quartz (SiO2) in P3221, N-for-O substitution next to a Sn-for-Si substitution (N_O–Sn_Si), charge 0, C1 symmetry, local vibrational mode: the only one, mainly a stretch of Si-N, in a phonon gap by DFT-r2SCAN (remark: its lab check passed, but had no case like this) => harmonic wavenumber shift Δν for ¹⁵N-for-¹⁴N substitution at the defect's nitrogen atom -22.0 1/cm, change in harmonic wavenumber when one silicon-28 atom 1.72 Å from the defect's nitrogen is replaced by silicon-30 -7.0 1/cm
4H-SiC in P63mc, interstitial O, 4H polytype, charge 0, Cs symmetry, local vibrational mode: the only one, an asymmetric C-O-Si stretch by DFT-r2SCAN => harmonic wavenumber shift Δν on substituting ¹⁸O for ¹⁶O at the defect's oxygen site -43.3 1/cm, harmonic wavenumber shift on replacing ¹²C with ¹³C at a neighboring site 1.41 Å from the defect O atom -14.7 1/cm
monoclinic HfO2, Sc-for-Hf substitution next to a Si-for-Hf substitution (Sc_Hf–Si_Hf), charge -1, C1 symmetry, local vibrational mode: the highest of 2, mainly a stretch of O-Si by DFT-r2SCAN (remark: its lab check passed, but had no case like this) => harmonic vibrational frequency shift on substituting ³⁰Si for the defect's ²⁸Si -5.5 1/cm, harmonic wavenumber shift Δν for ¹⁸O-for-¹⁶O substitution at one oxygen atom 1.63 Å from the defect's silicon -40.4 1/cm